Simulation summary

When an F atom (in F5W; bonded to W, and to Ti of the surface; one of 4 alike) of the adsorbed product of the step WF6 → WF5* + F* on pristine TiN (100) facet (θ = 0.86 nm⁻²) is calculated with r²SCAN ΔSCF on r²SCAN+rVV10 geometries (remark: not checked against measurements; the program warned about the relaxation's electronic state; the product may have lower forms), the F 1s BE shift (after adding the work function of the surface without adsorbates, reference: F attached to W in WF6 vapor) is -5.58 eV, the F 1s BE shift, initial-state part (adsorbate-free surface WF added, reference: F bonded to W in gas-phase WF6) is -3.07 eV and the F 1s BE shift due to final-state effects, referenced to F bound to W in WF6 vapor (WF of the adsorbate-free surface added to the BE) is -2.51 eV.

When an F atom (bonded to W; F-W 1.82 Å) of intact adsorbed WF6 on fluorinated (-111) surface of monoclinic HfO2 with 18.3 F atoms per nm² (θ = 0.76 nm⁻²) is calculated with HSE06 ΔSCF on r²SCAN+rVV10 geometries (remark: not checked against measurements; the surface is metastable, as it has a lower form; a bond of the surface opens; less sure, as electrons probably drifted into a level that the hole pulls down), the F 1s core-level shift (CLS) from the line of F bound to W in gas-phase WF6 is 0.50 eV.